According to LAK on r2SCAN geometries, an O atom (bonded to 1 In and 3 Zn; 3.42 Å from the defect) at an O vacancy holding one H (charge +1; as H on metal; the missing O was bonded to 3 In; nearest metals In at 1.7 Å, In at 2.0 Å, In at 3.3 Å, Zn at 3.5 Å and In at 3.6 Å) in amorphous In-Zn oxide (In:Zn = 2:1) (remark: such values missed their lab check; a learned potential made the glass; includes a lasting rearrangement of the glass) has a NQCC C_Q for ¹⁷O of -2.50 MHz.
According to LAK on r2SCAN geometries, an O atom (bonded to 1 Ga and 2 Zn; 3.05 Å from the defect) at an O vacancy (charge 0; the missing O was bonded to 1 Ga and 3 Zn; nearest metals Zn at 1.6 Å, Ga at 1.6 Å, Zn at 1.8 Å, Ga at 3.0 Å and Zn at 3.0 Å) in a-GaZnO (Ga:Zn = 1:1) (remark: such values missed their lab check; a learned potential made the glass) has a NQCC C_Q for ¹⁷O of 3.21 MHz.
At the r2SCAN meta-GGA level, an O atom (bonded to 4 In; 3.18 Å from the defect) at interstitial H (charge -1; as H on metal; nearest metals In at 1.8 Å, In at 2.7 Å, Zn at 2.9 Å, In at 2.9 Å and Zn at 3.5 Å) in a-InZnO (In:Zn = 1:1) (remark: such values missed their lab check; a learned potential made the glass; the structure isn't a minimum in HSE06; usually not the lowest form at this charge) shows a NQCC C_Q for ¹⁷O of 2.13 MHz and a ηQ of 0.18.
At the r2SCAN meta-GGA level, an O atom (bonded to 3 In and 1 Zn at 1.96 to 2.37 Å) in In-Ga-Zn oxide (amorphous, 2:1:3 metal atomic ratio) (non-defective cell, melt-quench realization 6) (remark: such values missed their lab check; a learned potential made the glass) shows a NQCC C_Q for ¹⁷O of 2.70 MHz and a ηQ of 0.77.
At the HSE06 on r2SCAN geometries level, an O atom (bonded to 2 In and 2 Zn; 2.29 Å from the defect) at an O vacancy with one H 3.6 Å away (charge -1; as H on metal; the missing O was bonded to 2 In and 2 Zn; the metals nearest to the vacant site are In at 1.8 Å, In at 2.1 Å, Zn at 2.3 Å, Zn at 2.4 Å and In at 3.5 Å) in In-Ga-Zn oxide (amorphous, 1:1:4 metal atomic ratio) (remark: such values missed their lab check; a learned potential made the glass; it may ionize in a larger cell; metals trap two of the electrons, and in HSE06 such forms are almost never as stable as charge +1) shows a NQCC C_Q for ¹⁷O of 1.85 MHz.
At the r2SCAN meta-GGA level, an O atom (bonded to 1 In and 2 Ga; 2.14 Å from the defect) at interstitial H (charge -1; as a hydroxyl; nearest metals Ga at 2.2 Å, Ga at 2.3 Å, Ga at 2.3 Å, Ga at 2.6 Å and Ga at 2.7 Å) in a-InGaO (In:Ga = 1:5) (remark: such values missed their lab check; a learned potential made the glass; metals trap two of the electrons, and in HSE06 such forms are almost never as stable as charge +1; includes a lasting rearrangement of the glass) shows a NQCC C_Q for ¹⁷O of 6.26 MHz and a ηQ of 0.12.
At the LAK on r2SCAN geometries level, an O atom (neighbours Zn at 1.85 Å (which has 3 O), Ga at 1.87 Å (4 O), Ga at 1.91 Å (4 O); 1.99 Å from the defect) at an O vacancy (charge +2; the missing O was bonded to 1 Ga and 2 Zn; nearest metals Zn at 1.8 Å, Ga at 1.9 Å, Zn at 2.2 Å, Ga at 3.1 Å and Zn at 3.4 Å) in a-GaZnO (Ga:Zn = 1:2) (remark: such values missed their lab check; a learned potential made the glass; includes a lasting rearrangement of the glass) shows a NQCC C_Q for ¹⁷O of 5.66 MHz and a ηQ of 0.17.
According to r2SCAN meta-GGA, an O atom (bonded to 2 Ga and 1 Zn; 3.38 Å from the defect) at interstitial H (charge -1; as H on metal; nearest metals Ga at 1.7 Å, In at 2.1 Å, Zn at 3.5 Å, Ga at 3.6 Å and Ga at 3.8 Å) in In-Ga-Zn oxide (amorphous, 1:2:1 metal atomic ratio) (remark: such values missed their lab check; a learned potential made the glass; usually not the lowest form at this charge; includes a lasting rearrangement of the glass) has a NQCC C_Q for ¹⁷O of 6.07 MHz and a ηQ of 0.16.
At the r2SCAN meta-GGA level, an O atom (bonded to 3 In; to 4 In without the defect; 3.94 Å from the defect) at an O vacancy (charge 0; the missing O was bonded to 4 In; nearest metals In at 1.9 Å, In at 2.1 Å, In at 2.3 Å, In at 2.8 Å and In at 3.9 Å) in amorphous-phase In2O3 (remark: such values missed their lab check; a learned potential made the glass; the structure isn't a minimum in HSE06; it may ionize in a larger cell) shows a NQCC C_Q for ¹⁷O of -4.41 MHz and a ηQ of 0.72.
At the HSE06 on r2SCAN geometries level, an O atom (of a hydroxyl; neighbours Ga at 1.88 Å (which has 4 O), Ga at 2.02 Å (5 O); H at 0.975 Å; 0.97 Å from the defect) at interstitial H (charge -1; as a hydroxyl; nearest metals Ga at 2.4 Å, Ga at 2.4 Å, In at 3.0 Å, In at 3.0 Å and Zn at 3.3 Å) in amorphous In-Ga-Zn oxide (In:Ga:Zn = 3:1:1) (remark: such values missed their lab check; a learned potential made the glass; metals trap two of the electrons, and in HSE06 such forms are almost never as stable as charge +1; includes a lasting rearrangement of the glass; the sign means little, as η is near 1) shows a NQCC C_Q for ¹⁷O of 6.86 MHz and a ηQ of 0.81.
At the LAK on r2SCAN geometries level, an O atom (bonded to 2 In and 1 Zn; 2.88 Å from the defect) at an O vacancy with one H 2.2 Å away (charge -1; as H on metal; the missing O was bonded to 1 In, 1 Ga and 2 Zn; the metals nearest to the vacant site are Zn at 1.4 Å, Ga at 1.5 Å, Zn at 2.0 Å, In at 2.4 Å and Zn at 3.4 Å) in amorphous In-Ga-Zn oxide (In:Ga:Zn = 4:2:3) (remark: such values missed their lab check; a learned potential made the glass; it may ionize in a larger cell; metals trap two of the electrons, and in HSE06 such forms are almost never as stable as charge +1) shows a NQCC C_Q for ¹⁷O of 3.99 MHz.
At the LAK on r2SCAN geometries level, an O atom (bonded to 1 In, 1 Ga and 1 Zn; 3.06 Å from the defect) at an O vacancy (charge +2; the missing O was bonded to 1 In, 1 Ga and 1 Zn; nearest metals In at 2.2 Å, Ga at 2.5 Å, Zn at 2.7 Å, Zn at 2.7 Å and In at 3.5 Å) in In-Ga-Zn oxide (amorphous, 3:2:1 metal atomic ratio) (remark: such values missed their lab check; a learned potential made the glass) shows a NQCC C_Q for ¹⁷O of 5.42 MHz.
At the LAK on r2SCAN geometries level, an O atom (bonded to 2 Ga and 1 Zn; 3.93 Å from the defect) at interstitial H (charge -1; as a hydroxyl; nearest metals Ga at 2.6 Å, Ga at 2.6 Å, Ga at 2.8 Å, Ga at 3.4 Å and Zn at 3.4 Å) in amorphous In-Ga-Zn oxide (In:Ga:Zn = 2:3:1) (remark: such values missed their lab check; a learned potential made the glass; it may ionize in a larger cell; metals trap two of the electrons, and in HSE06 such forms are almost never as stable as charge +1; the sign means little, as η is near 1) shows a NQCC C_Q for ¹⁷O of -4.02 MHz.
At the HSE06 on r2SCAN geometries level, an O atom (bonded to 2 Ga and 1 Zn at 1.83 to 2.12 Å) in amorphous Ga-Zn oxide (Ga:Zn = 2:1) (defect-free, quenched sample 6) (remark: such values missed their lab check; a learned potential made the glass) shows a NQCC C_Q for ¹⁷O of 4.20 MHz.
At the LAK on r2SCAN geometries level, an O atom (neighbours Zn at 1.91 Å (which has 3 O), Zn at 2.07 Å (4 O), Zn at 2.14 Å (4 O), In at 2.14 Å (5 O); 2.35 Å from the defect) at an O vacancy (charge +2; the missing O was bonded to 1 In and 3 Zn; nearest metals Zn at 1.7 Å, Zn at 1.9 Å, Zn at 2.5 Å, In at 2.7 Å and Zn at 3.3 Å) in amorphous In-Zn oxide (In:Zn = 1:5) (remark: such values missed their lab check; a learned potential made the glass; includes a lasting rearrangement of the glass) shows a NQCC C_Q for ¹⁷O of -3.04 MHz and a ηQ of 0.62.
According to HSE06 on r2SCAN geometries, an O atom (bonded to 3 In at 2.05 to 2.14 Å) in amorphous In-Ga-Zn oxide (In:Ga:Zn = 4:1:1) (defect-free, quenched sample 7) (remark: such values missed their lab check; a learned potential made the glass; the sign means little, as η is near 1) has a NQCC C_Q for ¹⁷O of 4.98 MHz.
At the HSE06 on r2SCAN geometries level, an O atom (bonded to 3 In and 1 Zn at 1.87 to 2.42 Å) in In-Ga-Zn oxide (amorphous, 2:1:1 metal atomic ratio) (non-defective cell, melt-quench realization 8) (remark: such values missed their lab check; a learned potential made the glass) shows a NQCC C_Q for ¹⁷O of 2.54 MHz.
At the r2SCAN meta-GGA level, an O atom (bonded to 1 In and 3 Zn; 3.14 Å from the defect) at an O vacancy holding one H (charge -1; as H on metal; the missing O was bonded to 1 In and 2 Zn; nearest metals Zn at 1.8 Å, In at 1.9 Å, Zn at 1.9 Å, In at 3.1 Å and Ga at 3.5 Å) in In-Ga-Zn oxide (amorphous, 3:1:2 metal atomic ratio) (remark: such values missed their lab check; a learned potential made the glass; it may ionize in a larger cell; metals trap two of the electrons, and in HSE06 such forms are almost never as stable as charge +1; the sign means little, as η is near 1) shows a NQCC C_Q for ¹⁷O of -2.71 MHz and a ηQ of 0.99.
At the r2SCAN meta-GGA level, an O atom (bonded to 3 In and 1 Ga at 1.80 to 2.52 Å) in amorphous InGaZnO4 quenched at 3 K/ps (non-defective cell, melt-quench realization 6) (remark: such values missed their lab check; a learned potential made the glass; the sign means little, as η is near 1) shows a NQCC C_Q for ¹⁷O of -2.27 MHz and a ηQ of 0.94.
At the r2SCAN meta-GGA level, an O atom (bonded to 3 In and 1 Ga at 1.96 to 2.34 Å) in a-InGaO (In:Ga = 2:1) (non-defective cell, melt-quench realization 8) (remark: such values missed their lab check; a learned potential made the glass) shows a NQCC C_Q for ¹⁷O of 3.00 MHz and a ηQ of 0.78.
At the r2SCAN meta-GGA level, an O atom (bonded to 2 Ga; to 3 Ga without the defect; 2.60 Å from the defect) at an O vacancy holding two H (charge 0; as two H on metals; the missing O was bonded to 2 Ga and 1 Zn; nearest metals Ga at 1.8 Å, Ga at 2.4 Å, Zn at 2.6 Å, Ga at 3.0 Å and Ga at 3.6 Å) in amorphous In-Ga-Zn oxide (In:Ga:Zn = 1:4:1) (remark: such values missed their lab check; a learned potential made the glass; includes a lasting rearrangement of the glass) shows a NQCC C_Q for ¹⁷O of -4.76 MHz and a ηQ of 0.86.
At the HSE06 on r2SCAN geometries level, an O atom (bonded to 2 In, 1 Ga and 1 Zn at 1.91 to 2.17 Å) in In-Ga-Zn oxide (amorphous, 1:1:2 metal atomic ratio) (non-defective cell, melt-quench realization 7) (remark: such values missed their lab check; a learned potential made the glass) shows a NQCC C_Q for ¹⁷O of -1.11 MHz.
At the HSE06 on r2SCAN geometries level, an O atom (bonded to 2 In and 1 Ga; 2.85 Å from the defect) at interstitial H (charge -1; as H on metal; nearest metals In at 2.0 Å, In at 2.0 Å, Zn at 2.6 Å, Zn at 3.0 Å and Ga at 3.2 Å) in In-Ga-Zn oxide (amorphous, 5:1:3 metal atomic ratio) (remark: such values missed their lab check; a learned potential made the glass; usually not the lowest form at this charge; the sign means little, as η is near 1) shows a NQCC C_Q for ¹⁷O of 3.15 MHz.
According to r2SCAN meta-GGA, an O atom (bonded to 1 In and 2 Ga; 2.91 Å from the defect) at interstitial H (charge +1; as a hydroxyl; nearest metals Ga at 2.5 Å, In at 2.6 Å, Ga at 2.7 Å, Ga at 2.8 Å and In at 3.2 Å) in a-InGaO (In:Ga = 1:2) (remark: such values missed their lab check; a learned potential made the glass) has a NQCC C_Q for ¹⁷O of 6.15 MHz and a ηQ of 0.19.